Task: estimate the LAK ΔSCF on r2SCAN geometries result for an In atom (with a share of the trapped electrons; neighbours O at 2.13, 2.26, 2.32, 2.33 and 2.60 Å; nearest metal In at 2.93 Å; 2.01 Å from the defect) at an O vacancy holding one H (charge -1; as H on metal; the missing O was bonded to 2 In, 1 Ga and 1 Zn; nearest metals In at 1.6 Å, In at 2.0 Å, Zn at 2.2 Å, Ga at 3.3 Å and Ga at 3.4 Å) in amorphous InGaZnO4 (remark: not checked against measurements; a learned potential made the glass; metals trap two of the electrons, and in HSE06 such forms are almost never as stable as charge +1; without the cell's charged background, about 0.2 eV higher per unit of positive charge).
Answer: In 3d core-level binding energy shift relative to the In average in the defect-free film -0.57 eV

Q: What does LAK ΔSCF on r2SCAN geometries give for an In atom (with a share of the trapped electrons; neighbours O at 2.15, 2.29 and 2.39 Å; nearest metal Zn at 2.67 Å; 1.36 Å from the defect) at an O vacancy (charge 0; the missing O was bonded to 1 In, 1 Ga and 1 Zn; nearest metals In at 1.4 Å, Zn at 1.9 Å, Zn at 2.7 Å, Ga at 3.1 Å and In at 3.4 Å) in In-Ga-Zn oxide (amorphous, 4:2:3 metal atomic ratio) (remark: not checked against measurements; a learned potential made the glass)?
A: The In 3d core-level binding energy shift relative to the In average in the defect-free film is -0.23 eV.

Q: What does r2SCAN ΔSCF give for an In atom (neighbours O at 2.12, 2.15, 2.19, 2.20 and 2.35 Å; H at 1.97 Å; nearest metal Ga at 3.02 Å; 1.97 Å from the defect) at an O vacancy holding two H (charge 0; as two H on metals; the missing O was bonded to 1 In and 2 Ga; nearest metals Ga at 1.9 Å, In at 2.4 Å, In at 3.1 Å, Ga at 3.3 Å and Ga at 3.4 Å) in amorphous InGaO_x (In/Ga = 1/2) (remark: not checked against measurements; a learned potential made the glass; includes a lasting rearrangement of the glass)?
A: The In 3d core-level binding energy shift relative to the In average in the defect-free film is -0.49 eV.

Q: What does HSE06 ΔSCF on r2SCAN geometries give for interstitial O next to interstitial O in bixbyite In2O3 in Ia-3 (charge 0, atom: In with 7 O at 2.16 to 2.22 Å, 2.2 Å from the defect) (remark: such values missed their lab check, which had only other elements)?
A: The In 3d core-level shift relative to the same site in the perfect crystal is -0.04 eV and the In 3d core-level shift with respect to the site-averaged pristine bulk value is -0.02 eV.

Task: estimate the LAK ΔSCF on r2SCAN geometries result for an In atom (with a share of the trapped electrons; neighbours O at 2.12, 2.24, 2.31, 2.33 and 2.33 Å; nearest metal Zn at 2.84 Å; 2.01 Å from the defect) at an O vacancy (charge 0; the missing O was bonded to 3 In and 1 Zn; nearest metals In at 2.0 Å, In at 2.0 Å, In at 2.7 Å, Zn at 2.7 Å and Zn at 2.9 Å) in amorphous In-Zn oxide (In:Zn = 1:3) (remark: not checked against measurements; a learned potential made the glass; it may ionize in a larger cell).
Answer: In 3d core-level binding energy shift relative to the In average in the defect-free film -0.51 eV

Task: estimate the LAK ΔSCF on r2SCAN geometries result for an In atom (with a share of the trapped electrons; neighbours O at 2.13, 2.15, 2.19 and 2.31 Å; nearest metal Zn at 2.72 Å; 4.12 Å from the defect) at interstitial H (charge -1; as a hydroxyl; nearest metals Zn at 2.5 Å, In at 2.6 Å, Zn at 2.6 Å, Zn at 2.9 Å and Zn at 3.0 Å) in In-Ga-Zn oxide (amorphous, 1:1:2 metal atomic ratio) (remark: not checked against measurements; a learned potential made the glass; it may ionize in a larger cell; metals trap two of the electrons, and in HSE06 such forms are almost never as stable as charge +1; includes a lasting rearrangement of the glass; without the cell's charged background, about 0.2 eV higher per unit of positive charge).
Answer: In 3d core-level binding energy shift relative to the In average in the defect-free film -0.68 eV

Task: estimate the HSE06 ΔSCF on r2SCAN geometries result for an In atom (with a share of the trapped electrons; neighbours O at 2.22, 2.23 and 2.26 Å; nearest metal Ga at 2.85 Å; 4.18 Å from the defect) at interstitial H (charge -1; as a hydroxyl; nearest metals Ga at 2.5 Å, In at 2.7 Å, Ga at 3.2 Å, In at 3.2 Å and Ga at 3.5 Å) in amorphous In-Ga-Zn oxide (In:Ga:Zn = 2:2:1) (remark: not checked against measurements; a learned potential made the glass; it may ionize in a larger cell; metals trap two of the electrons, and in HSE06 such forms are almost never as stable as charge +1; includes a lasting rearrangement of the glass; without the cell's charged background, about 0.2 eV higher per unit of positive charge).
Answer: In 3d core-level binding energy shift relative to the In average in the defect-free film -0.70 eV

Q: What does LAK ΔSCF on r2SCAN geometries give for an In atom (with a share of the trapped electrons; neighbours O at 2.10, 2.13, 2.28, 2.28 and 2.40 Å; nearest metal Ga at 2.76 Å; 1.99 Å from the defect) at an O vacancy (charge 0; the missing O was bonded to 3 In and 1 Ga; nearest metals Ga at 1.7 Å, In at 2.0 Å, In at 2.5 Å, In at 2.7 Å and In at 3.2 Å) in amorphous In-Ga oxide (In:Ga = 1:1) (remark: not checked against measurements; a learned potential made the glass; it may ionize in a larger cell)?
A: The In 3d core-level binding energy shift relative to the In average in the defect-free film is -0.87 eV.

Q: What does r2SCAN ΔSCF give for an As antisite on the Ga site (As_Ga) in CuAu-I ordered InGaAs2 (In and Ga in alternate (001) planes (the real alloy is mostly random), charge +2, atom: In with 4 As at 2.61 to 2.68 Å, 4.2 Å from the defect) (remark: such values missed their lab check, which had only other elements; one k-point can split like atoms by about 0.3 eV)?
A: The change in indium 3d binding energy from its perfect-crystal value is 0.47 eV, the initial-state In 3d binding-energy shift with respect to the pristine crystal is 0.48 eV and the final-state relaxation contribution to the In 3d BE shift from the perfect-lattice value is -0.01 eV.

Q: What does r2SCAN ΔSCF give for an In atom (neighbours O at 2.06, 2.11, 2.16, 2.25 and 2.32 Å; H at 1.89 Å; nearest metal In at 3.26 Å; 1.89 Å from the defect) at interstitial H (charge -1; as H on metal; nearest metals In at 1.9 Å, In at 2.0 Å, Ga at 3.0 Å, In at 3.1 Å and In at 3.4 Å) in amorphous InGaO_x (In/Ga = 3/1) (remark: not checked against measurements; a learned potential made the glass; usually not the lowest form at this charge; includes a lasting rearrangement of the glass; without the cell's charged background, about 0.2 eV higher per unit of positive charge)?
A: The In 3d core-level binding energy shift relative to the In average in the defect-free film is -0.51 eV.

Q: What does r2SCAN ΔSCF give for an In atom (neighbours O at 2.12, 2.15, 2.16, 2.22, 2.38 and 2.63 Å; nearest metal Ga at 3.00 Å; 2.86 Å from the defect) at an O vacancy (charge +2; the missing O was bonded to 3 In; nearest metals In at 2.4 Å, In at 2.6 Å, In at 2.9 Å, In at 2.9 Å and Zn at 3.2 Å) in amorphous In-Ga-Zn oxide (In:Ga:Zn = 10:1:1) (remark: not checked against measurements; a learned potential made the glass; without the cell's charged background, about 0.2 eV higher per unit of positive charge)?
A: The In 3d core-level binding energy shift relative to the In average in the defect-free film is 0.96 eV.

Task: estimate the LAK ΔSCF on r2SCAN geometries result for an In atom (neighbours O at 2.06, 2.10, 2.11, 2.25 and 2.25 Å; nearest metal Zn at 3.14 Å) in In-Ga-Zn oxide (amorphous, 1:2:1 metal atomic ratio) (defect-free, melt-quenched sample 3) (remark: not checked against measurements; a learned potential made the glass).
Answer: In 3d core-level binding energy shift relative to the In average in the defect-free film 0.01 eV

Q: What does HSE06 ΔSCF on r2SCAN geometries give for an In atom (with a share of the trapped electrons; neighbours O at 2.13, 2.18, 2.25 and 2.30 Å; nearest metal In at 2.84 Å; 4.41 Å from the defect) at interstitial H (charge -1; as a hydroxyl; nearest metals In at 2.4 Å, In at 2.5 Å, In at 2.8 Å, In at 2.9 Å and In at 2.9 Å) in In-Ga-Zn oxide (amorphous, 4:1:1 metal atomic ratio) (remark: not checked against measurements; a learned potential made the glass; it may ionize in a larger cell; metals trap two of the electrons, and in HSE06 such forms are almost never as stable as charge +1; includes a lasting rearrangement of the glass; without the cell's charged background, about 0.2 eV higher per unit of positive charge)?
A: The In 3d core-level binding energy shift relative to the In average in the defect-free film is -0.31 eV.

Q: What does HSE06 ΔSCF on r2SCAN geometries give for an In atom (with a share of the trapped electrons; neighbours O at 2.12, 2.16, 2.29 and 2.36 Å; nearest metal Zn at 2.80 Å; 4.91 Å from the defect) at an O vacancy holding one H (charge -1; as H on metal; the missing O was bonded to 4 Zn; nearest metals Zn at 1.9 Å, Zn at 2.1 Å, Zn at 2.1 Å, Zn at 2.8 Å and Zn at 3.0 Å) in In-Ga-Zn oxide (amorphous, 1:1:4 metal atomic ratio) (remark: not checked against measurements; a learned potential made the glass; it may ionize in a larger cell; metals trap two of the electrons, and in HSE06 such forms are almost never as stable as charge +1; without the cell's charged background, about 0.2 eV higher per unit of positive charge)?
A: The In 3d core-level binding energy shift relative to the In average in the defect-free film is -0.77 eV.

Q: What does r2SCAN ΔSCF give for an In atom (neighbours O at 2.11, 2.14, 2.15, 2.17 and 2.18 Å; nearest metal Ga at 3.17 Å; 2.36 Å from the defect) at an O vacancy (charge +2; the missing O was bonded to 4 In; nearest metals In at 2.1 Å, In at 2.4 Å, In at 2.5 Å, In at 2.6 Å and Zn at 3.7 Å) in In-Ga-Zn oxide (amorphous, 5:1:3 metal atomic ratio) (remark: not checked against measurements; a learned potential made the glass; without the cell's charged background, about 0.2 eV higher per unit of positive charge)?
A: The In 3d core-level binding energy shift relative to the In average in the defect-free film is 0.33 eV.

Q: What does r2SCAN ΔSCF give for an In atom (neighbours O at 2.00, 2.02, 2.13, 2.22, 2.55 and 2.57 Å; nearest metal Ga at 3.17 Å) in amorphous InGaO_x (In/Ga = 1/5) (defect-free, melt-quenched sample 2) (remark: not checked against measurements; a learned potential made the glass)?
A: The In 3d core-level binding energy shift relative to the In average in the defect-free film is 0.07 eV.

Q: What does HSE06 ΔSCF on r2SCAN geometries give for an In atom (neighbours O at 2.12, 2.13, 2.16, 2.22, 2.24 and 2.35 Å; nearest metal Ga at 3.14 Å) in In-Ga-Zn oxide (amorphous, 2:1:2 metal atomic ratio) (defect-free, melt-quenched sample 2) (remark: not checked against measurements; a learned potential made the glass)?
A: The In 3d core-level binding energy shift relative to the In average in the defect-free film is 0.07 eV.

Task: estimate the LAK ΔSCF on r2SCAN geometries result for an In atom (with a share of the trapped electrons; neighbours O at 2.12, 2.15, 2.27 and 2.39 Å; nearest metal In at 2.96 Å; 1.67 Å from the defect) at an O vacancy (charge 0; the missing O was bonded to 2 In and 1 Ga; nearest metals In at 1.7 Å, In at 1.9 Å, Ga at 2.3 Å, In at 3.3 Å and In at 3.7 Å) in In-Ga-Zn oxide (amorphous, 3:1:2 metal atomic ratio) (remark: not checked against measurements; a learned potential made the glass; it may ionize in a larger cell).
Answer: In 3d core-level binding energy shift relative to the In average in the defect-free film -0.68 eV

Q: What does r2SCAN ΔSCF on HSE06 geometries give for an In atom (bonded to 3 O at 2.04 to 2.13 Å and 1 N at 2.31 Å; bonded to the added N; 5.9 Å into the amorphous InGa3Zn2O8 from the interface) at an O vacancy with added N (charge +1; 6.7 Å into the amorphous InGa3Zn2O8 from the interface) in a stack of a-HfO2-coated a-InGa3Zn2O8 (remark: atoms' shifts narrowly missed their lab check; one small model of the interface; includes a wider rearrangement of the stack)?
A: The In 3d chemical shift relative to the same atom in the absence of the defect is 0.07 eV.

Task: estimate the r2SCAN ΔSCF result for an In atom (with a share of the trapped electrons; neighbours O at 2.06, 2.17, 2.24 and 2.43 Å; nearest metal Ga at 2.57 Å; 4.96 Å from the defect) at an O vacancy holding one H (charge -1; as H on metal; the missing O was bonded to 2 Ga and 1 Zn; nearest metals Zn at 1.9 Å, Ga at 2.0 Å, Ga at 2.7 Å, Ga at 3.2 Å and In at 3.4 Å) in In-Ga-Zn oxide (amorphous, 1:3:2 metal atomic ratio) (remark: not checked against measurements; a learned potential made the glass; metals trap two of the electrons, and in HSE06 such forms are almost never as stable as charge +1; without the cell's charged background, about 0.2 eV higher per unit of positive charge).
Answer: In 3d core-level binding energy shift relative to the In average in the defect-free film -0.51 eV

Q: What does HSE06 ΔSCF give for an In atom (bonded to 4 As at 2.62 Å; 0.7 Å into the In0.5Al0.5As from the interface) in a stack of fully strained In0.5Al0.5As on (001) In0.5Ga0.5As (remark: atoms' shifts narrowly missed their lab check; one small model of the interface; the alloy is an ordered stand-in; includes this model's interface dipole)?
A: The In 3d core-level shift with respect to the mean binding energy in the In0.5Ga0.5As interior is 0.05 eV.

Task: estimate the r2SCAN ΔSCF result for an In atom (with a share of the trapped electrons; neighbours O at 2.10, 2.25, 2.28 and 2.29 Å; nearest metal In at 2.78 Å; 4.9 Å from the defect) at interstitial H (charge -1; as a hydroxyl; nearest metals Zn at 2.5 Å, Ga at 2.5 Å, Zn at 2.5 Å, In at 2.6 Å and In at 2.8 Å) in In-Ga-Zn oxide (amorphous, 3:1:1 metal atomic ratio) (remark: not checked against measurements; a learned potential made the glass; it may ionize in a larger cell; metals trap two of the electrons, and in HSE06 such forms are almost never as stable as charge +1; includes a lasting rearrangement of the glass; without the cell's charged background, about 0.2 eV higher per unit of positive charge).
Answer: In 3d core-level binding energy shift relative to the In average in the defect-free film -0.24 eV

Q: What does HSE06 ΔSCF on r2SCAN geometries give for an In atom (with a share of the trapped electrons; neighbours O at 2.18, 2.23, 2.25 and 2.60 Å; nearest metal In at 3.07 Å; 1.58 Å from the defect) at an O vacancy holding one H (charge -1; as H on metal; the missing O was bonded to 2 In and 1 Zn; nearest metals In at 1.6 Å, In at 1.8 Å, Zn at 2.3 Å, In at 3.2 Å and In at 3.3 Å) in amorphous InZnO_x (In/Zn = 1/1) (remark: not checked against measurements; a learned potential made the glass; the structure isn't a minimum in HSE06; it may ionize in a larger cell; metals trap two of the electrons, and in HSE06 such forms are almost never as stable as charge +1; without the cell's charged background, about 0.2 eV higher per unit of positive charge)?
A: The In 3d core-level binding energy shift relative to the In average in the defect-free film is -0.29 eV.

Task: estimate the LAK ΔSCF on r2SCAN geometries result for an In atom (neighbours O at 2.10, 2.13, 2.15, 2.17, 2.27 and 2.62 Å; nearest metal Zn at 2.76 Å) in amorphous InZnO_x (In/Zn = 2/1) (defect-free, melt-quenched sample 1) (remark: not checked against measurements; a learned potential made the glass).
Answer: In 3d core-level binding energy shift relative to the In average in the defect-free film -0.06 eV